Simulation summary

A P atom occupying a C lattice site (next to 3 Hf, 2 Nb and 1 Ta) in Hf3Ta2NbC6 (P-1, triclinic) (substitution level 1/12) was studied in OFR2, where its density of electronic states g(E) within roughly 0.4 eV on either side of the Fermi level equals 0.301 states/eV per atom. SrLaPt2P2 (P-3m1, trigonal) was studied in r2SCAN+SOC, where its density of electronic states g(E) within roughly 0.4 eV on either side of the Fermi level equals 0.295 states/eV per atom. Within DFT-PBEsol, a neutral Al vacancy in NbCuAl2 (P4/mmm) (32-atom cell) is found to have a density of electronic states g(E) within roughly 0.4 eV on either side of the Fermi level of 0.359 states/eV per atom. Nb3Ru3GeSi2 (P-62m, hexagonal) was studied in DFT-PBEsol, where its density of electronic states g(E) within roughly 0.4 eV on either side of the Fermi level equals 0.701 states/eV per atom, its G_VRH equals 103.3 GPa, its Young's modulus E in the Hill approximation equals 271.5 GPa, its second-order elastic constant C11 equals 389.6 GPa, its second-order elastic constant C12 equals 166.3 GPa and its second-order elastic constant C13 equals 186.9 GPa. A neutral Ni-on-Co antisite defect in CoNi2Cu5 (Pm, monoclinic) (simulation box of 32 atoms) was studied in DFT (r2SCAN), where its density of electronic states g(E) within roughly 0.4 eV on either side of the Fermi level equals 0.661 states/eV per atom, its spin polarisation near the Fermi level equals -49.21 %, its net spin magnetisation per cell equals 10.01 μ_B and its max. atomic spin moment ms equals 2.050 μ_B. Within DFT-PBEsol, a Mn atom occupying a Mg lattice site in SrMg4La (F-43m, cubic) (substitution level 1/16) is found to have a density of electronic states g(E) within roughly 0.4 eV on either side of the Fermi level of 0.903 states/eV per atom, a spin polarisation near the Fermi level of -8.46 %, a net spin magnetisation per cell of 4.271 μ_B and a max. atomic spin moment ms of 4.097 μ_B. Ba substituting for Sr in β-SrSi2 (I41/amd) (1 in 10) was studied in r2SCAN+SOC, where its density of electronic states g(E) within roughly 0.4 eV on either side of the Fermi level equals 0.288 states/eV per atom. Within DFT-PBEsol, a Lu atom occupying a W lattice site in δ-WC (substitution level 1/18) (remark: doubtful: the average over energy may be far from the value at the Fermi level itself, and can even change the other way) is found to have a density of electronic states g(E) within roughly 0.4 eV on either side of the Fermi level of 0.318 states/eV per atom. Within DFT (LDA), a Ta atom occupying a Ti lattice site in TiNbCo4Al2 (P-4m2, tetragonal) (substitution level 1/4) is found to have a density of electronic states g(E) within roughly 0.4 eV on either side of the Fermi level of 0.876 states/eV per atom. A neutral Sn-on-Ir antisite (5-fold site) in CaIr2Sn2 (P4/nmm) (30-atom cell) was studied in DFT (LDA), where its density of electronic states g(E) within roughly 0.4 eV on either side of the Fermi level equals 0.414 states/eV per atom. Within rev-vdW-DF2+U, B2 TiRu is found to have a density of electronic states g(E) within roughly 0.4 eV on either side of the Fermi level of 0.309 states/eV per atom. Nb4Mn3Fe (Pmmm, orthorhombic) was studied in DFT (r2SCAN), where its density of electronic states g(E) within roughly 0.4 eV on either side of the Fermi level equals 0.543 states/eV per atom, its spin polarisation near the Fermi level equals 25.87 % and its max. atomic spin moment ms equals 1.788 μ_B. Neutral interstitial C in Ti5NbCN5 (P3m1, trigonal) (simulation box of 48 atoms) was studied in DFT (r2SCAN), where its density of electronic states g(E) within roughly 0.4 eV on either side of the Fermi level equals 0.371 states/eV per atom. A Ca atom occupying a Hf lattice site in HfNi2Si2 (I4/mmm, tetragonal) (substitution level 1/5) was studied in DFT (r2SCAN), where its density of electronic states g(E) within roughly 0.4 eV on either side of the Fermi level equals 0.544 states/eV per atom. A neutral Pd-on-Au antisite defect (site 2 of 2) in PdAu6Sn (P-6m2, hexagonal) (simulation box of 24 atoms) was studied in MS-PBEl, where its density of electronic states g(E) within roughly 0.4 eV on either side of the Fermi level equals 0.363 states/eV per atom. Within MS-B86bl, Ca6InO8 (Fm-3m, cubic) is found to have a density of electronic states g(E) within roughly 0.4 eV on either side of the Fermi level of 0.530 states/eV per atom.